Simulation summary

DFT-LDA predicts that PbSi3CGe3 (Amm2) has a volume of 18.2 Å³ per atom.
r²SCAN+SOC gives Ta5Mo (Cmmm) a volume of 17.6 Å³ per atom.
r²SCAN gives TiPtAl2 (P4/mmm) a bulk modulus of 162 GPa.
HSE predicts that Zr2TiN3 (Immm) has a density of states within about 0.2 eV of the Fermi level of 0.319 states/eV per atom.
GGA-PBEsol predicts that Ti3Pt3Ge2Pb (I-4m2) has an elastic constant C13 of 128.5 GPa, an elastic constant C33 of 209.7 GPa, an elastic constant C44 of 70.55 GPa, a Poisson's ratio (Hill average) of 0.335, a longitudinal speed of sound in a polycrystal of 4.618 km/s and a transverse speed of sound in a polycrystal of 2.298 km/s.
rVV10 gives Cr2CP2 (R-3m) an elastic Debye temperature of 556.6 K.
BEEF-vdW predicts that Cs2K3NaH4Br2 (Amm2) (remark: doubtful) has a hole mass (harmonic mean over directions) of 2.801 m_e.
GGA-PBEsol predicts that Na2PbHgCl6 (R3) (under uniaxial strain of +0.75% in the [1-100] direction) has an energy relative to the unstrained cell of 0.087 meV/atom and a uniaxial stress, positive in tension of 0.139 GPa.